DFT results

Sc₆RuP₂ (space group #189); PBEsol; C33: 132.9 GPa; C44: 68.77 GPa; ν_VRH: 0.301; polycrystalline longitudinal sound velocity: 6.012 km/s; aggregate shear-wave velocity V_S: 3.208 km/s; Debye temperature derived from elastic moduli: 402.9 K